Simulation summary

Compound  Case  Functional  Remark  Result
unsupported 4-cation-layer (101) slab cleaved from ferroelectric o-ZrO2 (Pca21)  polar axis along c, 1×2 supercell, 1 O²⁻ transferred from the negative to the positive surface per 74 Å²  r2SCAN on r2SCAN+rVV10 geometries  not checked against measurements; the bare film is only metastable; it may have no barrier to the lower form; only metastable  reaction energy per pair of charges placed on the surfaces, relative to the clean slab (negative if favourable) -0.544 eV
t-Hf0.5Zr0.5O2 (110) slab in vacuum (P42/nmc, 8 cation layers)  indices in the a, b, c = 3.6, 3.6, 5.2 Å setting, Hf/Zr alternating plane by plane, after adsorption of 2 H2O per side per 26 Å² cell  r2SCAN on r2SCAN+rVV10 geometries  the same calculation in r2SCAN+rVV10 missed its lab check; the bare film is only metastable; it may have no barrier to the lower form; only metastable  ΔE per adsorbed H2O with respect to the clean film (negative when adsorption is favored) -1.667 eV